DFT results

ordered Hf0.5Zr0.5Si, slab cut parallel to the (100) plane, roughly 11 angstroms thick, using the ordered phase's crystallographic axes, outermost zirconium atoms replaced by scandium
functional: DFT-PBE
average nearest-neighbor distance: 2.609 Å
vertical distance between the top and bottom atoms: 9.109 Å
first-neighbor distance from a substitutional site to the film's host atoms: 2.630 Å

TiSiO4(100) surface (space group Cmmm), t_film = 6.3 Å
functional: DFT-PBE
average nearest-neighbor distance: 1.762 Å
slab thickness d between the centres of the outermost atoms: 5.931 Å
minimum interatomic distance: 1.656 Å